First-principles data

[TASK] monoclinic Sn₂CdMg₃O₈ (Pm, no. 6): CBM effective mass = 0.36 m_0
[TASK] PbMn2Br6 (C2/m), sheet, 2 layers: CBM effective mass = 2.50 m_0